| Crystal | Case | Theory | Remark | E_seg vs. substitutional solute in bulk Cu (E_seg < 0: segregation favored) [eV] |
|---|---|---|---|---|
| Ru at the Σ9 (111)/(-1-15)[1-10] asymmetric tilt grain boundary in fcc Cu | substituting for Cu 3.4 Å from the boundary plane, one solute atom per 1.00 nm² | DFT (r2SCAN) | this method missed its lab check | -0.03 |